We ran r²SCAN on BeTe (F-43m) (remark: another defect is cheaper) and found that its lowest antisite pair formation energy is 9.85 eV.

When chalcopyrite BeSnAs2 is calculated with r²SCAN, the lowest antisite pair formation energy is 0.96 eV.

When Cu2InBS4 (#121) (elements: metals) is calculated with r²SCAN, the lowest antisite pair formation energy is 1.09 eV.

When Ag2InGaS4 (#82) is calculated with r²SCAN, the lowest antisite pair formation energy is 0.09 eV.

We ran r²SCAN on L12 Ni3Ga and found that its lowest antisite pair formation energy is 0.88 eV.

We ran r²SCAN on La3AlTe6 (Cmc21) and found that its lowest antisite pair formation energy is 2.15 eV.

When Ba5Mg4Au4 (#12) (elements: metals) is calculated with r²SCAN (remark: another defect is cheaper), the lowest antisite pair formation energy is 1.01 eV.

We ran r²SCAN on TiAl3-type VPd3 and found that its lowest antisite pair formation energy is 0.50 eV.

We ran r²SCAN on Fe2Be3B (#166) and found that its lowest antisite pair formation energy is 0.00 eV.

When Y2SnSe (#63) (elements: metals) is calculated with r²SCAN, the lowest antisite pair formation energy is 4.31 eV.

We ran r²SCAN on Zr2Te (#62) and found that its lowest antisite pair formation energy is 2.64 eV.

We ran r²SCAN+rVV10 on Ga2BiP (#122) and found that its lowest antisite pair formation energy is 1.36 eV.

We ran r²SCAN on YAg6Si2 (#123) and found that its lowest antisite pair formation energy is 1.06 eV.

When Sc5Ge3 (#193) is calculated with r²SCAN (remark: another defect is cheaper), the lowest antisite pair formation energy is 5.25 eV.

We ran GGA-PBEsol on Hf3Ge2 (#127) (elements: metals) and found that its lowest antisite pair formation energy is 4.54 eV.

When KSnAs (P63mc) is calculated with r²SCAN+rVV10, the lowest antisite pair formation energy is 1.18 eV.

We ran r²SCAN+rVV10 on Sr3Sn4Sb (I4/mcm) and found that its lowest antisite pair formation energy is 0.84 eV.

We ran r²SCAN on LiSmS2 (R-3m) and found that its lowest antisite pair formation energy is 0.62 eV.

When LuNi (#62) is calculated with r²SCAN (remark: another defect is cheaper), the lowest antisite pair formation energy is 4.25 eV.

We ran r²SCAN on Mg2Rh3Si (P63/mmc) (elements: metals) and found that its lowest antisite pair formation energy is 1.37 eV.

When Bi10Te3 (#166) is calculated with r²SCAN, the lowest antisite pair formation energy is 0.12 eV.

We ran r²SCAN on DyNbO4 (#15) and found that its lowest antisite pair formation energy is 2.63 eV.

We ran r²SCAN on Fe2Co5 (#12) and found that its lowest antisite pair formation energy is 0.08 eV.

We ran r²SCAN on Y6UO12 (#148) and found that its lowest antisite pair formation energy is 1.55 eV.